Simulation summary

| Formula | System | Method | Remark | Zn 2p BE shift vs. mean Zn BE of the defect-free film [eV] |
|---|---|---|---|---|
| amorphous indium gallium zinc oxide with an atomic ratio of In:Ga:Zn = 4:1:1 | Zn atom (neighbours O at 1.93, 1.93, 1.97 and 1.99 Å; nearest metal Ga at 3.15 Å), quenched structure 7, no defects | HSE06 ΔSCF on r²SCAN geometries | not checked against measurements; a learned potential made the glass | -0.32 |